Computed values

Crystal & Case & Theory & Remark & Potential energy with respect to the substrate at rest and the projectile at infinite separation [eV] \\
\hline
Cl-passivated Si(100) (2×1), one Cl per dimer atom, after 3.4 per nm² of Cl-to-F exchange & one impact of a neutral 25 eV Ar atom, normal incidence at 0 K, aimed 0.1 Å off the highest Si, the path missing an F 1.5 Å above the top by 0.58 Å and a top-level Si by 0.10 Å, when the force on the projectile is largest & r2SCAN+rVV10 on r2SCAN geometries & not checked against measurements; one trajectory, not a mean & 8.60 \\